Simulation summary

Within kinetic Monte Carlo on BEEF-vdW (VASP), oxygen adsorbed on Pt(111) after dosing 1000 L O₂ at 300 K is found to have an oxygen coverage of 0.10 ML.